Calculated properties

TASK gives N_O+F near the a-SiO₂/a-InGaZnO₄ interface (model 2) (at a depth of 1.5 Å in amorphous InGaZnO₄ from interface 1) (remark: one site in one model; shallow levels aren't counted; includes a wider rearrangement of the stack) a stable charge state at the VBM of amorphous InGaZnO₄ of 2 e and a stable charge state with the Fermi level at the conduction band minimum of a-InGaZnO₄ of 0.00 e.
HISS gives O-site C with added F close to the a-Al₂O₃/a-InGaZnO₄ interface (at a depth of 2.8 Å in amorphous InGaZnO₄ from interface 1) (remark: one site in one model; shallow levels aren't counted; includes a wider rearrangement of the stack) a stable charge state at the VBM of amorphous InGaZnO₄ of 4 e and a stable charge state with the Fermi level at the conduction band minimum of a-InGaZnO₄ of 3 e.